DFT results

Crystal	System	Theory	Remark	Result
organosilicate glass (SiCOH) with one methyl group to each Si (modelled as Si22C22O33H66)	reaction Si-O + H2 → Si-H + H-O of one molecule with one Si-O bond, at one 1.63 Å bond picked for a low product, with the attacked Si bonded to 3 O and 1 C, and the leaving O to 2 Si at an angle of 135° to the bond	PBE0-D3(BJ) on r2SCAN+rVV10 geometries	the same calculation in r2SCAN+rVV10 missed its lab check on reaction energies; the glass is a bond-switching model	reaction energy ΔE referenced to the isolated molecule and the bare glass, negative if favorable 0.71 eV
tetragonal (P42/nmc) ZrO2 with Ti on 6.25% of the cation sites	clamped to the polar phase's (001) plane at -1% biaxial strain, in its own lowest orientation, one quasi-random Zr30Ti2O64 cell	r2SCAN+rVV10	this method missed its lab check	average clamped static dielectric constant 46.7; static κ normal to the film at fixed strain, in-plane fourfold axis 64.6; minimum principal static dielectric constant (clamped, constant strain) 18.6; intermediate principal static dielectric constant (strain-clamped) 53.8; largest principal low-frequency dielectric constant, clamped (fixed strain) 67.8
4H-SiC	interstitial boron, 4H polytype, charge +2, spin 1/2, about C3v symmetry, nucleus: Si with 4 C at 1.88 to 1.91 Å, 3.93 Å from the atom with the most spin, mean of 3 alike	hybrid DFT (HSE06)	the isotropic part lacks core polarization	Si-29 contact hyperfine constant -6.79 MHz; anisotropic ²⁹Si hyperfine constant b (A∥ = a + 2b) -0.37 MHz
the aqueous equilibrium [Zn(H2O)6]²⁺ + C2H4O7P2⁴⁻ ⇌ [Zn(C2H4O7P2)(H2O)3]²⁻ + 3 H2O	ligand, in any protonation state: 1-hydroxyethane-1,1-diphosphonate	ωB97M-V/SMD//B3LYP-D4 with no outer waters	this method missed its lab check; the method's mean absolute error on like measurements is 8.1 log units	base-10 logarithm of the binding constant K at 25 °C 27.8; ΔrG° at 25 °C -158.7 kJ/mol
fluorinated (1̄11) facet of m-HfO₂ (θ_F = 18.3 nm⁻²)	surface Hf atom (bonded to 5 F and 2 O, and to N of the adsorbate; 1.0 Å below the adsorbate-free surface's top heavy atom) beside intact adsorbed Hf(NMe2)4, coverage 0.76 per nm²	r2SCAN on r2SCAN+rVV10 geometries	the surface is metastable, as it has a lower form; a bond of the surface opens; less sure, as electrons probably drifted into a level that the hole pulls down	net Bader charge of the core-ionized hafnium atom, core-hole charge included 2.84 e
amorphous GaZnO_x (Ga/Zn = 5/1)	Zn atom (neighbours O at 1.86, 1.94 and 1.95 Å; nearest metal Ga at 3.13 Å; 2.93 Å from the defect) at interstitial H (charge +1; as a hydroxyl; nearest metals Ga at 2.5 Å, Ga at 2.5 Å, Zn at 2.6 Å, Zn at 2.9 Å and Ga at 3.1 Å)	HSE06 on r2SCAN geometries	such values missed their lab check; a learned potential made the glass	⁶⁷Zn quadrupolar coupling constant C_Q 44.2 MHz; η (EFG) 0.66
amorphous Si₃N₄ with 4.3×10¹⁴ cm⁻² NH₂ and 4.3×10¹⁴ cm⁻² NH	reaction [C2H3O2]* + MoO2Cl2 → Cl* + [C2H3O2]MoO2Cl at a full inhibitor layer of acetic acid (bound by AcOH + NH2* → C2H3O2* + NH3; 4.3 per nm²), 1.16 nm² cell	ωB97M-V//r2SCAN+rVV10	not checked against measurements; its edge-sharing tetrahedra may be unusually reactive; one patch of a glass that a learned potential made; the slab has a lower form	reaction energy from the separated reactants to the separated products 0.45 eV
layered hexagonal (held flat) AlN with Be on 12.5% of the cation sites and compensating vacancies on 4.17% of the N sites	stress-free, one quasi-random Al42Be6N46 cell	r2SCAN+rVV10	-	mean Bader charge on Al atoms 2.52 e; mean Bader charge on Be atoms 1.74 e; mean Bader charge on N atoms -2.53 e